DFT results

CsGaH4 [P42/nmc]
functional: r2SCAN
mean Bader basin volume (Cs): 40.5 Å³
mean Bader basin volume (Ga): 17.9 Å³
mean Bader basin volume (H): 14.2 Å³

Sc4SnC2As [P-6m2]
functional: r2SCAN
mean Bader basin volume (Sc): 10.5 Å³
mean Bader basin volume (Sn): 33.3 Å³
mean Bader basin volume (C): 18.1 Å³
mean Bader basin volume (As): 26.8 Å³